DFT results

Crystal & Space group & System & Theory & Calculated min. direct gap [eV] & measured \\
\hline
zinc-blende AlP & - & - & RPBE+D3 & 3.300 & smallest direct gap 3.6 eV (298 K) \\
WMoO$_6$ & Pmn2$_1$, no. 31 & ultrathin sheet, 1-layer slab & r²SCAN & 2.465 & - \\